(101)-oriented alpha-cristobalite SiO2 with 4.9 Q3 Si-OH surface sites per nm², band of the symmetric C-H stretch of CH3 bonded to N (4 modes per cell) at the reacting site after the step O-H* + SiMe2(NMe2)2 → O-SiMe(NMe2)2* + CH4, 1.6 nm² cell; rev-vdW-DF2 (remark: the product may have lower forms); bond length averaged over the stretching bonds: 1.108 Å
Si(001)-(2×1):H surface, band of the Ge-H stretch of GeH bonded to three Si (one mode per cell) at the reacting site before the step BH3(g) + H* → BH2* + H2(g) (at a surface Ge atom next to Si), 2.4 nm² cell; rev-vdW-DF2; bond length averaged over the stretching bonds: 1.553 Å
hydroxylated monoclinic HfO2(-111), with 2.3 terminal OH and 2.3 bridging OH per nm², band of the Hf-O stretch of OH bonded to Hf and Zn (mixed with the skeletal bend at Zn bonded to C and two O; one mode per cell) at the reacting site after the step O-H* + ZnEt2 → O-ZnEt* + C2H6, 1.3 nm² cell; rev-vdW-DF2 (remark: the product may have lower forms); bond length averaged over the stretching bonds: 2.097 Å
Ge(100)-(2×1), with one H on each dimer atom, band of the Ge-H stretch of GeH bonded to three Ge (4 modes per cell) at the reacting site after the step Ge-H* + Hf(NEtMe)4 → Ge-Hf(NEtMe)3* + HNEtMe, 1.3 nm² cell; r2SCAN+rVV10 (remark: the product may have lower forms); bond length averaged over the stretching bonds: 1.546 Å; longitudinal Cartesian force constant between the bonded atoms: 14.6 eV/Å²
β-Si3N4(0001) with 6.0 NH2 and 6.0 NH per nm², band of the C-H stretch of CH3 bonded to N (mixed with the symmetric C-H stretch of CH3 bonded to N; the 3rd highest in wavenumber of 3 such; 2 modes per cell) at the reacting site after the step N-H* + Hf(NMe2)4 → N-Hf(NMe2)3* + HNMe2, 1.5 nm² cell; r2SCAN+rVV10 (remark: the product may have lower forms); bond length averaged over the stretching bonds: 1.107 Å; longitudinal Cartesian force constant between the bonded atoms: 25.7 eV/Å²; participation of the named motion in the band: 77 %
AlN(10-10) fully covered with Al–NH2 and N–H groups (one adsorbate per top-layer Al or N), band of the N-C stretch of CH3 bonded to N (mixed with the C-C stretch of CH3 bonded to C; the 2nd highest in wavenumber of 3 such; one mode per cell) at the reacting site after the step N-H* + Hf(NEtMe)4 → N-Hf(NEtMe)3* + HNEtMe, 0.9 nm² cell; GGA-PBEsol (remark: the product may have lower forms); bond length averaged over the stretching bonds: 1.448 Å
hydroxylated α-Al2O3(0001) (15.3 bridging OH/nm²), band of the O-H stretch of OH bonded to two Al (the higher in wavenumber of 2 such; one mode per cell) at the reacting site before the step O-H* + SiH3(NSi2H6) → O-SiH3* + disilazane, 1.4 nm² cell; rev-vdW-DF2; bond length averaged over the stretching bonds: 0.968 Å
ZnO(0001) (wurtzite, hydroxylated, bridging OH 5.6/nm²), band of the O-H stretch of OH bonded to three Zn (2 modes per cell) at the reacting site before the step O-H* + SiMe3(NMe2) → O-SiMe3* + HNMe2, 1.1 nm² cell; rev-vdW-DF2 (remark: the slab has an unscreened polarization field); bond length averaged over the stretching bonds: 0.972 Å
pristine Al(111), band of the Mo-O stretch of O bonded to Mo (one mode per cell) at the reacting site after the step MoOCl4 → MoOCl3* + Cl*, 1.1 nm² cell; GGA-PBEsol (remark: the product may have lower forms); bond length averaged over the stretching bonds: 1.677 Å
bare Mo(110), band of the Hf-Cl stretch of Cl bonded to Hf (one mode per cell) at the reacting site after the step HfCl4 → HfCl3* + Cl*, 1.1 nm² cell; r2SCAN+rVV10 (remark: the product may have lower forms); bond length averaged over the stretching bonds: 2.334 Å; longitudinal Cartesian force constant between the bonded atoms: 13.3 eV/Å²
hydroxylated m-ZrO2(-111) with 2.3 terminal OH, 2.3 bridging OH and 2.3 adsorbed H2O per nm², band of the free O-H stretch of hydrogen-bonded OH2 bonded to Zr (3 modes per cell), 1.3 nm² cell; rev-vdW-DF2; bond length averaged over the stretching bonds: 0.979 Å
bare Ru(0001), band of the Mo-F stretch of F bonded to Mo and Ru (mixed with the skeletal bend at Ru bonded to F, Mo and 9 Ru; one mode per cell) at the reacting site after the step MoF6 → MoF5* + F*, 1.0 nm² cell; rev-vdW-DF2 (remark: the product may have lower forms); bond length averaged over the stretching bonds: 1.990 Å
hydrogen-terminated Si0.5Ge0.5(100) (2×1 reconstruction, one hydrogen atom at each end of every dimer), band of the Si-H stretch of SiH bonded to three Ge (mixed with the Si-H stretch of SiH bonded to two Ge and Si; one mode per cell) at the reacting site before the step Si-H* + Hf(NMe2)4 → Si-Hf(NMe2)3* + HNMe2, 1.2 nm² cell; r2SCAN+rVV10 (remark: one random arrangement of the alloy); bond length averaged over the stretching bonds: 1.492 Å; longitudinal Cartesian force constant between the bonded atoms: 16.3 eV/Å²; participation of the named motion in the band: 53 %